crystal & symmetry & system & theory & result \\
\hline
intermetallic CoAgAl$_{2}$(110) surface & P4/mmm & slab thickness = 6.0 Å & GGA-PBEsol & electronic density of states near the Fermi level (within about 0.2 eV) 0.696 states/eV per atom; spin polarisation near the Fermi level -26.06 %; maximum site-projected spin moment 0.476 Bohr magnetons \\
magnesium nickel phosphide MgNi$_{2}$P & Pnma & (100) surface plane, slab thickness = 6.4 Å & GGA-PBE & electronic density of states near the Fermi level (within about 0.2 eV) 0.383 states/eV per atom \\
thorium cobalt silicide ThCoSi$_{3}$ & I4mm & - & r²SCAN & electronic density of states near the Fermi level (within about 0.2 eV) 0.311 states/eV per atom \\
intermetallic Li$_{2}$ScAg$_{2}$ & C2/m & - & GGA-PBE & electronic density of states near the Fermi level (within about 0.2 eV) 0.455 states/eV per atom \\